Relaxed structures from a DFT study of randomly placed V atoms on Mo sites in Mo (Im-3m); 6.0 per 100 lattice sites

They can include metastable forms, forms that only their symmetry keeps from distorting, and reference structures, such as a clean host or a free molecule. Many lattices were held, and may come from another functional. Learned potentials proposed many of the starting structures, and made any amorphous part.

A periodic cell (188 Mo and 12 V atoms), relaxed in PBEsol with the lattice free:
200
Lattice="-3.1073 -6.2194 -12.4403 3.1164 -12.4311 6.2142 -14.0268 -1.5485 4.673" pbc="T T T"
Mo -4.666 -7.792 -10.891
Mo -6.219 -9.337 -9.342
Mo -3.118 -9.342 -9.346
Mo -6.233 -6.212 -9.339
Mo -3.111 -6.222 -9.337
Mo -1.568 -14.002 -7.79
Mo -7.787 -10.897 -7.776
Mo -4.668 -10.883 -7.797
Mo -1.552 -10.886 -7.782
Mo -14.019 -7.784 -7.771
Mo -10.9 -7.77 -7.774
Mo -7.785 -7.776 -7.775
Mo -4.671 -7.767 -7.778
Mo -1.554 -7.775 -7.784
Mo -4.67 -4.646 -7.777
Mo -3.119 -15.551 -6.231
Mo -6.223 -15.541 -6.225
Mo -12.473 -12.429 -6.231
Mo -9.337 -12.442 -6.231
Mo -6.232 -12.446 -6.233
Mo -3.112 -12.439 -6.225
Mo -15.573 -9.336 -6.228
Mo -12.47 -9.331 -6.225
Mo -9.346 -9.326 -6.217
Mo -6.227 -9.329 -6.222
Mo -3.111 -9.326 -6.221
Mo -12.456 -6.207 -6.205
Mo -9.352 -6.207 -6.205
Mo -6.229 -6.214 -6.219
Mo -3.109 -6.209 -6.22
Mo -7.77 -17.097 -4.665
V -4.668 -17.094 -4.674
Mo -1.57 -17.1 -4.674
Mo -14.023 -13.987 -4.666
Mo -10.904 -13.984 -4.669
Mo -7.784 -13.988 -4.684
Mo -4.668 -14.006 -4.669
Mo -1.554 -13.993 -4.656
Mo -14.02 -10.878 -4.681
Mo -10.901 -10.875 -4.664
Mo -7.784 -10.878 -4.661
Mo -4.668 -10.889 -4.669
Mo -1.552 -10.884 -4.662
Mo -14.02 -7.766 -4.659
Mo -10.903 -7.755 -4.66
Mo -7.788 -7.767 -4.659
Mo -4.667 -7.769 -4.66
Mo -1.548 -7.768 -4.665
Mo -7.8 -4.658 -4.665
Mo -4.671 -4.656 -4.663
Mo -1.552 -4.654 -4.648
Mo -9.344 -18.649 -3.112
Mo -6.218 -18.642 -3.121
Mo -12.466 -15.54 -3.11
Mo -9.345 -15.543 -3.113
Mo -6.22 -15.548 -3.12
Mo -3.112 -15.543 -3.118
Mo -0.002 -15.535 -3.106
Mo -12.46 -12.427 -3.105
Mo -9.344 -12.432 -3.109
Mo -6.227 -12.433 -3.11
Mo -3.103 -12.444 -3.102
Mo -0.004 -12.442 -3.086
Mo -12.461 -9.316 -3.103
Mo -9.347 -9.319 -3.09
Mo -6.229 -9.321 -3.103
Mo -3.106 -9.326 -3.104
Mo -15.579 -6.208 -3.098
Mo -12.451 -6.205 -3.107
Mo -9.354 -6.204 -3.096
Mo -6.231 -6.213 -3.103
Mo -3.101 -6.205 -3.096
Mo -6.228 -3.106 -3.109
Mo -3.104 -3.108 -3.102
Mo -14.026 -17.094 -1.554
Mo -10.904 -17.097 -1.555
Mo -4.669 -17.096 -1.575
Mo -10.9 -13.986 -1.55
Mo -7.781 -13.986 -1.56
Mo -4.654 -13.989 -1.554
V -1.55 -13.983 -1.555
Mo -14.018 -10.873 -1.552
Mo -4.666 -10.879 -1.553
Mo -10.898 -4.667 -1.55
Mo -4.655 -4.66 -1.551
Mo -1.555 -1.565 -1.558
Mo -7.785 -17.093 -1.541
Mo -14.024 -13.988 -1.547
Mo -10.893 -10.866 -1.54
Mo -7.794 -10.865 -1.54
Mo -1.541 -10.898 -1.541
Mo -14.015 -7.759 -1.545
Mo -10.888 -7.764 -1.534
Mo -7.805 -7.764 -1.534
Mo -4.668 -7.765 -1.544
Mo -1.549 -7.758 -1.55
Mo -14.022 -4.653 -1.544
Mo -7.793 -4.667 -1.543
V -1.552 -4.659 -1.538
Mo -12.471 -18.645 0
Mo -12.464 -15.537 0.009
Mo -9.337 -15.542 0.01
Mo -6.235 -15.546 0.006
Mo -3.103 -15.53 -0.013
Mo -0.003 -15.513 -0.011
Mo -12.466 -12.43 0.012
Mo -9.345 -12.411 0.009
Mo -6.222 -12.432 0.001
Mo -3.082 -12.437 -0.007
V 0.004 -12.432 -0.004
Mo -12.449 -9.315 0.014
V -9.348 -9.301 0.005
Mo -6.244 -9.319 0.006
Mo -3.11 -9.322 0.004
Mo 0.005 -9.336 0.016
Mo -12.449 -6.206 0.007
V -9.347 -6.229 0.005
Mo -6.243 -6.214 0.004
Mo -3.098 -6.202 0.005
Mo -0.012 -6.204 -0.001
Mo -9.351 -3.125 0.005
Mo -6.229 -3.106 0
Mo -3.095 -3.124 -0.001
Mo -0.003 -3.124 -0.005
Mo -1.54 -13.972 1.53
Mo 1.554 -13.971 1.544
Mo -10.892 -7.765 1.547
Mo -7.806 -7.766 1.543
V -1.558 -4.668 1.538
Mo -10.894 -17.085 1.562
V -7.788 -17.091 1.559
Mo -10.906 -13.98 1.564
Mo -7.787 -13.996 1.557
Mo -4.665 -13.982 1.554
Mo -14.017 -10.871 1.57
Mo -10.897 -10.866 1.556
Mo -7.794 -10.867 1.553
Mo -4.664 -10.874 1.552
Mo -1.534 -10.87 1.56
Mo 1.559 -10.874 1.551
Mo -14.025 -7.751 1.573
Mo -4.669 -7.766 1.569
Mo -1.548 -7.762 1.561
Mo -14.031 -4.661 1.569
Mo -10.901 -4.668 1.562
Mo -7.796 -4.673 1.551
Mo -4.658 -4.659 1.555
Mo -7.795 -1.559 1.558
Mo -4.673 -1.54 1.551
Mo -12.485 -15.521 3.127
Mo -9.344 -15.545 3.11
Mo -6.24 -15.541 3.104
Mo -12.47 -12.429 3.127
Mo -9.349 -12.428 3.129
Mo -6.233 -12.426 3.109
Mo -3.11 -12.427 3.106
Mo 0.005 -12.414 3.092
Mo -12.462 -9.315 3.122
Mo -9.35 -9.318 3.098
Mo -6.223 -9.313 3.118
Mo -3.106 -9.315 3.114
V 0 -9.32 3.108
Mo -12.47 -6.208 3.121
Mo -9.362 -6.206 3.104
Mo -6.228 -6.224 3.115
Mo -3.115 -6.217 3.106
Mo -0.01 -6.223 3.095
Mo -12.464 -3.119 3.121
Mo -9.364 -3.114 3.118
Mo -6.238 -3.111 3.108
Mo 1.547 -10.874 4.649
Mo -10.912 -13.972 4.678
Mo -7.8 -13.976 4.674
Mo -4.673 -13.98 4.666
Mo -1.551 -13.983 4.657
Mo -10.901 -10.877 4.675
Mo -7.799 -10.88 4.672
Mo -4.672 -10.86 4.662
Mo -1.549 -10.869 4.667
Mo -10.909 -7.753 4.667
Mo -7.78 -7.768 4.663
V -4.67 -7.77 4.661
Mo -1.566 -7.779 4.653
V -10.915 -4.661 4.664
Mo -7.81 -4.661 4.663
Mo -9.353 -15.524 6.223
V -9.355 -12.429 6.221
Mo -6.249 -12.432 6.217
Mo -3.11 -12.418 6.222
Mo -0.008 -12.424 6.218
Mo 3.113 -12.432 6.208
Mo -12.48 -9.324 6.228
Mo -9.355 -9.335 6.216
Mo -6.226 -9.314 6.21
Mo -12.479 -6.207 6.213
Mo -10.901 -13.977 7.77
Mo -7.801 -13.977 7.767
Mo -10.92 -10.884 7.767
Mo -7.802 -10.879 7.762
Mo -9.356 -12.431 9.316

A periodic cell (188 Mo and 12 V atoms), relaxed in PBEsol with the lattice free:
200
Lattice="0.0117 -6.2181 -12.457 -12.4525 -6.2144 3.1242 -6.2213 12.4323 -6.2207" pbc="T T T"
Mo -7.787 4.664 -17.134
Mo -12.431 3.099 -15.576
Mo -9.34 3.113 -15.583
Mo -6.215 3.109 -15.572
Mo -6.216 6.217 -15.572
Mo -17.113 -1.55 -14.008
Mo -10.891 -1.553 -14.018
Mo -7.77 -1.563 -14.011
Mo -4.655 -1.579 -14.016
Mo -13.99 -1.544 -14.019
Mo -13.985 1.547 -14.021
Mo -10.893 1.543 -14.019
Mo -4.657 1.547 -14.014
Mo -17.105 1.552 -14.017
Mo -7.775 1.553 -14.014
Mo -10.884 4.658 -14.023
Mo -7.771 4.665 -14.011
Mo -4.659 4.663 -14.006
Mo -15.549 -3.107 -12.454
Mo -12.434 -3.117 -12.454
Mo -9.324 -3.118 -12.458
Mo -6.204 -3.145 -12.466
Mo -3.107 -3.13 -12.47
Mo -12.44 -0.002 -12.469
Mo -9.328 -0.003 -12.452
Mo -6.213 -0.01 -12.453
Mo -3.1 -0.009 -12.457
Mo -9.332 3.108 -12.453
Mo -15.554 0.001 -12.447
Mo -15.551 3.105 -12.447
Mo -12.441 3.109 -12.45
Mo -6.216 3.11 -12.448
Mo -9.326 6.219 -12.448
Mo -6.208 6.228 -12.44
Mo -13.99 -7.783 -10.893
Mo -10.873 -7.792 -10.911
Mo -7.746 -7.769 -10.908
V -4.666 -7.771 -10.906
Mo -13.992 -4.669 -10.894
Mo -10.878 -4.674 -10.899
Mo -7.761 -4.684 -10.913
Mo -4.669 -4.696 -10.927
Mo -1.55 -4.67 -10.909
Mo -13.998 -1.553 -10.891
Mo -10.884 -1.558 -10.893
Mo -7.768 -1.565 -10.898
Mo -4.657 -1.567 -10.9
Mo -1.547 -1.566 -10.904
Mo -17.113 1.556 -10.872
Mo -13.999 1.557 -10.887
Mo -10.885 1.555 -10.89
Mo -7.77 1.555 -10.891
Mo -4.659 1.556 -10.892
Mo -14.001 4.668 -10.878
Mo -10.887 4.667 -10.888
Mo -7.772 4.668 -10.889
Mo -4.662 4.681 -10.878
Mo -7.766 7.783 -10.877
Mo -9.329 -9.335 -9.352
Mo -6.205 -6.234 -9.367
Mo -3.115 -6.23 -9.356
Mo -12.429 -9.34 -9.349
Mo -12.438 -6.225 -9.336
Mo -9.323 -6.226 -9.348
Mo -15.555 -3.105 -9.329
Mo -12.439 -3.111 -9.332
Mo -9.323 -3.117 -9.339
Mo -6.215 -3.117 -9.341
Mo -3.107 -3.119 -9.344
Mo -15.568 0.013 -9.317
Mo -12.446 0.002 -9.332
Mo -9.329 0 -9.329
Mo -6.215 0 -9.332
Mo -3.105 -0.003 -9.337
Mo -18.66 3.104 -9.311
Mo -15.566 3.11 -9.311
Mo -12.446 3.114 -9.324
Mo -9.332 3.12 -9.328
Mo -6.209 3.122 -9.324
Mo -3.113 3.119 -9.325
Mo -12.444 6.225 -9.305
Mo -9.33 6.24 -9.329
Mo -6.206 6.225 -9.336
Mo -6.228 9.335 -9.339
Mo -10.884 -7.774 -7.785
Mo -7.772 -7.777 -7.788
Mo -13.999 -4.663 -7.77
Mo -10.884 -4.663 -7.774
Mo -7.769 -4.669 -7.782
Mo -4.662 -4.666 -7.787
Mo -1.552 -4.665 -7.785
Mo -10.886 -1.552 -7.767
Mo -7.771 -1.557 -7.773
Mo -4.659 -1.554 -7.774
Mo -1.547 -1.558 -7.776
Mo -14.002 -1.549 -7.768
V -17.116 1.562 -7.769
Mo -14.021 1.561 -7.765
Mo -10.895 1.56 -7.769
Mo -7.775 1.558 -7.772
Mo -4.66 1.569 -7.771
Mo -17.125 4.665 -7.755
Mo -13.999 4.68 -7.754
Mo -10.895 4.68 -7.763
Mo -7.762 4.673 -7.776
V -4.663 4.667 -7.781
Mo -10.892 7.783 -7.768
Mo -7.79 7.787 -7.784
Mo -4.666 7.766 -7.798
Mo -12.443 -9.327 -6.222
Mo -12.442 -6.215 -6.209
Mo -9.328 -6.217 -6.218
Mo -6.215 -6.212 -6.22
Mo -12.442 -3.101 -6.206
Mo -9.33 -3.106 -6.208
Mo -6.218 -3.103 -6.212
Mo -3.105 -3.106 -6.202
Mo -15.574 0.006 -6.212
Mo -12.446 0.006 -6.212
Mo -9.331 0.003 -6.196
Mo -6.215 0 -6.208
Mo -3.106 0 -6.216
Mo -15.571 3.109 -6.217
Mo -12.449 3.129 -6.211
Mo -9.335 3.116 -6.213
Mo -6.212 3.115 -6.224
Mo -3.11 3.113 -6.224
Mo -15.569 6.229 -6.203
V -12.453 6.231 -6.2
Mo -9.353 6.226 -6.22
Mo -6.219 6.213 -6.236
Mo -9.349 9.338 -6.227
Mo -6.227 9.328 -6.231
Mo -10.889 -7.768 -4.656
Mo -7.775 -4.652 -4.651
Mo -4.653 -4.649 -4.652
Mo -14.015 -1.549 -4.652
Mo -7.78 1.549 -4.651
Mo -1.545 1.542 -4.655
Mo -14.001 1.558 -4.656
Mo -10.879 1.551 -4.651
Mo -17.128 4.687 -4.669
Mo -13.995 4.683 -4.662
Mo -10.91 4.684 -4.661
Mo -7.779 4.662 -4.664
Mo -4.659 4.658 -4.681
Mo -14.004 7.76 -4.664
Mo -10.914 7.772 -4.666
Mo -7.786 7.771 -4.673
Mo -4.667 7.771 -4.677
Mo -13.997 -4.658 -4.649
Mo -10.886 -4.658 -4.646
Mo -4.656 -1.559 -4.644
Mo -1.554 -1.552 -4.646
Mo -10.882 -1.542 -4.629
Mo -7.781 -1.539 -4.641
Mo -4.662 1.549 -4.645
Mo -12.447 -6.217 -3.077
Mo -9.337 -6.207 -3.094
Mo -12.434 -3.102 -3.084
Mo -9.336 -3.085 -3.079
Mo -6.21 -3.1 -3.095
V -3.115 -3.101 -3.1
Mo -15.564 -0.004 -3.111
Mo -12.422 -0.008 -3.094
V -9.333 -0.005 -3.097
Mo -6.222 0.007 -3.079
Mo -3.107 -0.007 -3.097
Mo -15.563 3.118 -3.112
Mo -12.448 3.123 -3.106
Mo -9.334 3.092 -3.106
Mo -6.212 3.097 -3.101
Mo -3.112 3.09 -3.103
Mo -15.558 6.229 -3.116
V -12.453 6.221 -3.125
Mo -9.357 6.213 -3.111
Mo -6.227 6.214 -3.114
Mo -1.561 -1.552 -1.573
Mo -14.001 1.55 -1.552
Mo -10.876 1.526 -1.56
Mo -7.763 1.532 -1.552
Mo -1.547 1.537 -1.568
Mo -10.898 -4.659 -1.518
Mo -7.772 -4.66 -1.534
Mo -13.985 -1.563 -1.542
V -10.883 -1.556 -1.548
Mo -7.793 -1.542 -1.543
Mo -4.676 -1.537 -1.534
V -4.669 1.544 -1.55
V -12.446 -6.213 0.016
Mo -12.431 -3.13 0.013
Mo -9.346 -3.11 0.013
Mo -6.22 -3.095 0.012
Mo -15.56 -0.005 0.007
Mo -12.433 -0.021 -0.002
Mo -9.328 -0.016 -0.019
V -6.219 -0.01 0.002
Mo -3.145 -0.003 -0.003
V -10.901 -4.667 1.561
Mo -12.45 -6.21 3.092

A periodic cell (188 Mo and 12 V atoms), relaxed in PBEsol with the lattice free:
200
Lattice="-0.0001 12.4434 6.2233 -0.0002 6.2194 -12.4418 -15.5696 0.0003 -0.0001" pbc="T T T"
Mo -6.225 6.224 -12.435
Mo -3.111 6.224 -12.437
Mo -14.025 7.782 -10.879
Mo -10.902 7.776 -10.886
Mo -7.779 7.78 -10.885
Mo -4.665 7.797 -10.882
Mo -1.55 7.786 -10.877
Mo -15.567 6.232 -9.331
Mo -12.46 6.218 -9.329
Mo -9.347 6.213 -9.33
Mo -6.227 6.223 -9.315
Mo -3.11 6.225 -9.329
Mo -12.477 9.335 -9.328
Mo -9.346 9.33 -9.331
Mo -6.213 9.343 -9.337
Mo -3.099 9.348 -9.329
V -0.009 9.336 -9.328
Mo -9.344 12.44 -9.326
Mo -3.111 12.421 -9.328
Mo -0.013 12.414 -9.304
Mo -14.008 4.657 -7.773
Mo -10.908 4.655 -7.77
Mo -7.777 4.672 -7.767
Mo -4.676 4.673 -7.763
Mo -1.556 4.675 -7.775
Mo -14.025 7.787 -7.786
Mo -10.9 7.776 -7.776
Mo -7.773 7.77 -7.769
Mo -4.673 7.774 -7.764
Mo -1.55 7.805 -7.786
Mo -14.047 10.887 -7.775
Mo -10.909 10.888 -7.773
Mo -7.778 10.886 -7.775
Mo -4.649 10.886 -7.791
V -1.55 10.887 -7.777
Mo -14.018 13.987 -7.757
Mo -10.912 13.999 -7.765
Mo -7.783 13.991 -7.776
Mo -4.664 13.989 -7.778
Mo -1.545 13.964 -7.752
Mo -15.555 3.113 -6.221
Mo -9.357 3.109 -6.22
Mo -6.232 3.125 -6.22
Mo -3.111 3.115 -6.22
Mo -12.457 6.211 -6.219
Mo -9.329 6.22 -6.221
V -6.226 6.224 -6.216
Mo -3.126 6.23 -6.219
Mo -0.005 6.23 -6.223
Mo -12.46 9.338 -6.221
Mo -9.341 9.331 -6.219
Mo -6.223 9.319 -6.219
Mo -3.105 9.345 -6.231
Mo -0.012 9.361 -6.246
Mo -9.348 12.442 -6.204
Mo -6.219 12.434 -6.223
Mo -3.079 12.439 -6.224
V -0.009 12.442 -6.22
Mo -12.477 12.453 -6.225
Mo -15.564 15.523 -6.21
V -12.46 15.547 -6.212
Mo -9.36 15.549 -6.217
Mo -6.23 15.546 -6.217
Mo -3.099 15.54 -6.208
Mo -12.461 18.65 -6.215
Mo -0.001 18.657 -6.215
Mo -14.007 4.664 -4.674
Mo -10.905 4.66 -4.673
Mo -7.774 4.677 -4.671
Mo -4.677 4.68 -4.655
Mo -1.56 4.675 -4.661
Mo -14.018 7.784 -4.67
Mo -10.899 7.777 -4.665
Mo -7.77 7.767 -4.67
Mo -4.674 7.773 -4.661
Mo -1.562 7.784 -4.666
Mo -14.023 10.902 -4.679
Mo -10.894 10.896 -4.657
Mo -7.789 10.89 -4.655
Mo -4.666 10.886 -4.674
Mo -1.547 10.91 -4.691
Mo -14.027 13.995 -4.679
Mo -10.906 13.995 -4.664
Mo -7.79 13.986 -4.657
Mo -4.651 13.994 -4.668
V -1.548 13.991 -4.67
Mo -14.008 17.095 -4.671
Mo -10.91 17.095 -4.669
Mo -7.786 17.107 -4.66
Mo -4.669 17.112 -4.66
Mo -1.554 17.093 -4.662
Mo -12.456 3.113 -3.126
Mo -9.34 3.118 -3.109
Mo -6.22 3.126 -3.1
Mo -3.124 3.127 -3.097
Mo -0.001 3.115 -3.102
Mo -12.458 6.223 -3.095
Mo -9.34 6.224 -3.109
Mo -6.209 6.222 -3.106
Mo -3.13 6.226 -3.093
Mo -0.003 6.223 -3.107
Mo -12.459 9.336 -3.113
Mo -9.34 9.342 -3.11
Mo -6.216 9.321 -3.104
Mo -3.119 9.325 -3.11
Mo -0.002 9.335 -3.118
Mo -12.446 12.446 -3.115
V -9.348 12.444 -3.109
Mo -6.24 12.44 -3.111
Mo -3.104 12.451 -3.123
Mo -0.002 12.456 -3.137
Mo -12.46 15.549 -3.112
Mo -9.345 15.538 -3.107
Mo -3.106 15.548 -3.114
Mo -0.008 15.548 -3.117
Mo -6.226 15.551 -3.108
Mo -14.016 1.555 -1.552
Mo -10.901 1.557 -1.556
Mo -7.781 1.562 -1.554
Mo -7.767 4.672 -1.556
Mo -7.766 7.773 -1.556
V -4.668 7.761 -1.558
Mo -1.575 7.772 -1.551
Mo -14.014 10.893 -1.561
Mo -10.892 10.896 -1.563
Mo -7.79 10.893 -1.564
Mo -4.668 10.871 -1.562
Mo -1.556 10.888 -1.564
Mo -14.005 14.006 -1.552
Mo -10.901 13.998 -1.556
Mo -7.793 13.991 -1.56
Mo -4.67 13.995 -1.556
Mo -1.555 14.003 -1.571
Mo -4.668 1.578 -1.55
Mo -1.56 1.559 -1.549
Mo -14.011 4.674 -1.543
Mo -10.904 4.675 -1.548
V -4.67 4.686 -1.537
Mo -1.574 4.669 -1.545
Mo -14.011 7.77 -1.545
Mo -10.904 7.77 -1.546
Mo -9.346 0.001 0.001
Mo -12.46 3.122 0.001
Mo -9.338 3.117 0
Mo -6.208 3.132 0.001
Mo -3.129 3.131 0.006
Mo -0.006 3.113 0.019
Mo -15.561 6.216 0.01
V -12.461 6.219 0.005
Mo -9.354 6.22 0.001
Mo -6.205 6.215 -0.012
Mo -3.131 6.21 -0.002
Mo -12.456 9.321 0.003
Mo -9.339 9.328 -0.003
Mo -6.218 9.321 -0.011
Mo -3.122 9.316 -0.011
Mo -0.003 9.326 -0.002
Mo -9.343 12.442 -0.014
Mo -6.228 12.444 -0.001
Mo -3.113 12.44 -0.002
Mo 0.001 12.443 -0.007
Mo -12.456 12.453 -0.004
V -12.455 15.552 -0.008
Mo -10.908 4.674 1.549
V -4.665 4.667 1.542
Mo -4.665 7.752 1.54
Mo -14.006 14.008 1.548
Mo -10.906 14.007 1.547
Mo -14.023 4.663 1.561
Mo -7.765 4.67 1.551
Mo -1.565 4.659 1.579
Mo -14.011 7.76 1.557
Mo -10.91 7.766 1.551
Mo -7.78 7.771 1.551
Mo -1.558 7.764 1.562
Mo -14.015 10.881 1.556
Mo -10.901 10.885 1.555
Mo -7.782 10.885 1.551
Mo -4.668 10.878 1.553
Mo -1.558 10.88 1.554
Mo -7.784 14.004 1.558
Mo -4.671 14.002 1.558
Mo -1.558 14.003 1.558
Mo -12.465 6.218 3.102
Mo -6.213 6.211 3.1
Mo -12.462 9.325 3.131
Mo -9.347 9.328 3.11
Mo -6.225 9.324 3.108
Mo -3.108 9.319 3.114
Mo 0.001 9.317 3.115
Mo -15.566 12.439 3.113
Mo -12.459 12.44 3.114
Mo -9.348 12.446 3.107
Mo -6.227 12.445 3.114
Mo -3.111 12.443 3.116
Mo -14.009 10.87 4.68
Mo -10.911 10.876 4.677
Mo -7.785 10.885 4.669
Mo -4.666 10.887 4.672
Mo -1.554 10.875 4.67
